| compound | space group | case | functional | remark | result |
|---|---|---|---|---|---|
| Sc1 Sn1 Te1 | P4/nmm, no. 129 | - | PET-MAD-S 1.6 (machine-learned potential) | without LO-TO splitting | highest phonon wavenumber at q = 0 (without LO–TO splitting) 209 cm-1 |
| UH2O4 | Cmce | Nb substituting for U, 1 in 8 | r²SCAN | - | calculated largest energy gap near the Fermi level 1.960 eV; calculated gap between the highest occupied and lowest unoccupied levels 0.057 eV |